Calculated properties

compound  symmetry  method  bulk modulus B_0 [GPa]
Ru5ZnSi4  P4/mmm  DFT (r2SCAN)  246